Computed values

At the WC level, CsCl-type GaCo shows a calculated band gap of 0.00 eV.

According to HSEsol, Y2CuPd (space group Fm-3m) has a calculated band gap of 0.00 eV.

At the WC level, AuCs<sub>2</sub>Cl (space group No. 160) shows a calculated band gap of 2.84 eV.

At the HSE06 level, defect chalcopyrite CdAl2Te4 (space group I-4) shows a calculated band gap of 2.50 eV.

At the PBEsol level, Al<sub>2</sub>Cu<sub>3</sub>Ir (space group No. 65) shows a calculated band gap of 0.00 eV.

At the HSE06 level, Al<sub>2</sub>ZnCuLa (space group No. 119) (keeping the LaAuZnAl<sub>2</sub> lattice) shows a calculated band gap of 0.00 eV.

At the GW (G0W0 from r2SCAN) level, MgRbAsCl<sub>6</sub> (space group No. 149) shows a calculated band gap of 5.76 eV.

At the HSE06 level, VGaO<sub>4</sub> (space group No. 13) shows a calculated band gap of 2.91 eV.